crystal	space group	system	theory	remark	result
MoSi2	I4/mmm	vacancy-mediated migration of platinum, substitutional on the Mo site, paired with V_Mo	RPBE on r2SCAN geometries	not checked against measurements; may not be converged with the cell's size	solute-vacancy binding energy (positive if they attract) 0.28 eV
bare monoclinic ZrO2(-111)	-	surface Zr atom (bonded to 6 O, and to N of the adsorbate; 0.8 Å below the adsorbate-free surface's top heavy atom) beside intact adsorbed SiMe3(NHSiMe3), coverage 0.75 per nm²	r2SCAN on r2SCAN+rVV10 geometries	at best metastable, as a reacted form is lower	Bader charge of Zr (ground state) 2.64 e; Bader charge of Zr (with the core hole, counting its charge) 2.68 e